| compound | symmetry | case | functional | remark | result |
|---|---|---|---|---|---|
| monoclinic HfO2 | - | Cd_Hf center, net spin 1 μB at charge +1 and 0 μB at charge 0 | DD-r2SCAN | the same atoms are lower as another defect; the carrier changes its orbital on the way; the host also self-traps holes; such barriers missed their lab check, and real ones can be far lower | hole capture barrier from Marcus theory (initial charge state 0) 0.00 eV |
| diamond cubic Si | Fd-3m | interstitial Hf, net spin 2 μB at charge +2 and 3 μB at charge +1 | HISS | the spin is unsure; such barriers missed their lab check, and real ones can be far lower | Marcus barrier for electron capture in charge state +2 1.87 eV; hole capture barrier from Marcus theory (initial charge state +1) 0.60 eV |